First-principles data

Compound, System, Method, Remark, Result
"AlMe2Cl adsorbed on GaN(0001), with OH on three in four of the top Ga atoms and H2O on the rest", "intact molecule, surface coverage 0.95 nm^-2", r²SCAN+rVV10, "the slab has an unscreened polarization field; the surface is metastable, as it has a lower form", "shortest bond from adsorbate Al to surface O 1.87 Å; shortest hydrogen bond (O-H···Cl, from the surface's H to the acceptor) 2.25 Å; largest change in Al-Cl bond length on adsorption 0.122 Å; largest change in Al-C bond length on adsorption 0.031 Å"
[AlMe2Cl]2 adsorbed on α-cristobalite SiO2(101) with 4.9 single silanols per nm², "intact molecule, surface coverage 0.61 nm^-2", r²SCAN+rVV10, "partly dissociated, with a bond stretched by over 18%", "shortest bond from adsorbate Al to surface O 1.92 Å; shortest hydrogen bond (O-H···Cl, from the surface's H to the acceptor) 1.99 Å; largest change in Al-Cl bond length on adsorption 1.497 Å; largest change in Al-C bond length on adsorption 0.024 Å"
"AlMe2Cl adsorbed on Mo(110), with half a layer of O in threefold hollows (2×1)", "coverage 0.89 per nm², intact", vdW-DF2, "at best metastable, as a reacted form is lower in r2SCAN+rVV10", shortest bond from adsorbate Al to surface O 1.87 Å
AlMe3 adsorbed on bare rutile SnO2(110), "intact molecule, surface coverage 0.78 nm^-2", r²SCAN+rVV10, "the gap nearly closes, so it's sensitive to the cell and method; at best metastable, as a reacted form is lower in r2SCAN+rVV10", shortest bond from adsorbate Al to surface O 1.89 Å; largest change in Al-C bond length on adsorption 0.064 Å
"Al(tBu)3 adsorbed on hydroxylated α-Al2O3(0001), with 15.3 bridging OH per nm²", "coverage 0.73 per nm², intact", r²SCAN+rVV10, a bond of the surface opens, shortest bond from adsorbate Al to surface O 1.98 Å; largest change in Al-C bond length on adsorption 0.067 Å
"AlMe3 adsorbed on hydroxylated monoclinic HfO2(-111), with 2.3 terminal OH, 2.3 bridging OH and 2.3 H2O per nm²", "coverage 0.76 per nm², intact", r²SCAN+rVV10, a bond of the surface opens, shortest bond from adsorbate Al to surface O 1.89 Å; largest change in Al-C bond length on adsorption 0.057 Å
"AlMe2Cl adsorbed on Si(100)-(2×1), with one OH and one H on each dimer, and every OH on the same side of the row", "intact molecule, surface coverage 0.85 nm^-2", r²SCAN+rVV10, -, "shortest bond from adsorbate Al to surface O 1.91 Å; shortest hydrogen bond (O-H···Cl, from the surface's H to the acceptor) 2.25 Å; largest change in Al-Cl bond length on adsorption 0.093 Å; largest change in Al-C bond length on adsorption 0.018 Å"
"AlEt3 adsorbed on hydroxylated anatase TiO2(001), with 4.7 terminal OH per nm²", "intact molecule, surface coverage 0.78 nm^-2", r²SCAN+rVV10, the real surface's reconstruction is left out, shortest bond from adsorbate Al to surface O 1.94 Å; largest change in Al-C bond length on adsorption 0.036 Å
AlMe3 adsorbed on β-Si3N4(0001) with 6.0 OH and 6.0 NH per nm², "intact molecule, surface coverage 0.67 nm^-2", r²SCAN+rVV10, "the surface is metastable, as it has a lower form", shortest bond from adsorbate Al to surface O 1.97 Å; largest change in Al-C bond length on adsorption 0.031 Å
"AlMe3 adsorbed on AlN(0001), with OH on three in four of the top Al atoms and H2O on the rest", "intact molecule, surface coverage 1.00 nm^-2", r²SCAN+rVV10, "the slab has an unscreened polarization field; the surface is metastable, as it has a lower form", shortest bond from adsorbate Al to surface O 1.93 Å; largest change in Al-C bond length on adsorption 0.044 Å